Calculated properties

At the HSE06 ΔSCF on r²SCAN geometries level, an O atom (of a hydroxyl; neighbours Ga at 1.87 Å (which has 4 O), In at 2.27 Å (5 O); H at 0.993 Å; 0.99 Å from the defect) at an O vacancy holding two H (charge +2; as one H on metal and a hydroxyl; the missing O was bonded to 3 In and 1 Ga; nearest metals In at 2.1 Å, In at 2.2 Å, Ga at 2.3 Å, In at 2.4 Å and Ga at 3.4 Å) in amorphous InGaZnO4 (remark: a learned potential made the glass; without the cell's charged background, about 0.2 eV higher per unit of positive charge) shows a core-level O 1s binding-energy shift (relative to its element's mean in the defect-free film) of 1.32 eV.